{"compound": "amorphous ternary oxide containing gallium and zinc in a mole ratio of 2 to 1", "system": "Ga atom (bonded to 4 O; 3.99 Å from the defect) at interstitial H (charge -1; as H on metal; nearest metals Ga at 1.6 Å, Ga at 2.5 Å, Ga at 2.9 Å, Ga at 3.0 Å and Ga at 3.2 Å)", "method": "r2SCAN", "remark": "not checked against measurements; a learned potential made the glass; usually not the lowest form at this charge; without the cell's charged background, about 0.2 eV higher per unit of positive charge; with the core hole its sign may differ", "initial-state Ga 1s core-level binding energy shift relative to the Ga average in the defect-free film [eV]": 0.07, "Ga 1s binding energy shift in the initial-state approximation, relative to the same atom without the defect [eV]": -0.01}
{"compound": "amorphous Ga-Zn oxide (Ga:Zn = 1:1)", "system": "Ga atom (with a share of the trapped electrons; neighbours O at 1.86, 1.93 and 2.02 Å; nearest metal Zn at 2.50 Å; 3.48 Å from the defect) at interstitial H (charge -1; as a hydroxyl; nearest metals Zn at 2.4 Å, Zn at 2.4 Å, Zn at 2.6 Å, Zn at 2.7 Å and Zn at 3.2 Å)", "method": "r2SCAN", "remark": "not checked against measurements; a learned potential made the glass; metals trap two of the electrons; includes a lasting rearrangement of the glass; without the cell's charged background, about 0.2 eV higher per unit of positive charge; with the core hole its sign may differ", "initial-state Ga 1s core-level binding energy shift relative to the Ga average in the defect-free film [eV]": -0.40, "Ga 1s binding energy shift in the initial-state approximation, relative to the same atom without the defect [eV]": -0.11}
{"compound": "Ga2O3 with an amorphous structure", "system": "Ga atom (bonded to 5 O; 2.79 Å from the defect) at interstitial H (charge +1; as a hydroxyl; nearest metals Ga at 2.4 Å, Ga at 2.5 Å, Ga at 2.8 Å, Ga at 3.0 Å and Ga at 3.1 Å)", "method": "r2SCAN", "remark": "not checked against measurements; a learned potential made the glass; includes a lasting rearrangement of the glass; without the cell's charged background, about 0.2 eV higher per unit of positive charge; with the core hole its sign may differ", "initial-state Ga 1s core-level binding energy shift relative to the Ga average in the defect-free film [eV]": 0.09, "Ga 1s binding energy shift in the initial-state approximation, relative to the same atom without the defect [eV]": 0.08}
{"compound": "amorphous ternary oxide containing indium and gallium in a mole ratio of 1 to 5", "system": "Ga atom (bonded to 4 O; to 5 O without the defect; 2.26 Å from the defect) at an O vacancy (charge +2; the missing O was bonded to 3 Ga; nearest metals Ga at 2.2 Å, Ga at 2.3 Å, Ga at 2.3 Å, Ga at 3.4 Å and In at 3.4 Å)", "method": "r2SCAN", "remark": "not checked against measurements; a learned potential made the glass; without the cell's charged background, about 0.2 eV higher per unit of positive charge; with the core hole its sign may differ", "initial-state Ga 1s core-level binding energy shift relative to the Ga average in the defect-free film [eV]": 0.26, "Ga 1s binding energy shift in the initial-state approximation, relative to the same atom without the defect [eV]": 0.53}